Calculated properties

Q: What does r2SCAN+rVV10 give for CdAu2Se4 [P-4]?
A: The heat of formation is -0.2 eV per atom.

Q: What does PBEsol, Reuss's bound at 300 K give for Ca$_4$MgRh$_6$Sb$_6$ [Im$\bar{3}$m, No. 229]?
A: The PBEsol Reuss bulk modulus K$_R$ at 300 K is 87.2 GPa.